compound; space group; case; theory; result
L12 Pd3Sn; Pm-3m, No. 221; (001)-plane biaxial strain: +2.4%; vdW-DF2; lowest q = 0 optical phonon frequency ν_opt (minus sign if imaginary) 61.27 1/cm
BeCdSe2 (beryllium cadmium selenide); Cm, No. 8; (010)-plane biaxial strain: -0.75%; LDA; calculated minimum direct energy gap 1.387 eV